Calculated properties

Compound & Symmetry & Method & Discrepancy in energy of formation between the random-phase approximation and the exchange-correlation functional [eV/atom] \\
\hline
NbAg$_{2}$ & No. 191 & derived from VASP (r2SCAN) and from the RPA on formation and cohesion (on r2SCAN's orbitals) & 0.022 \\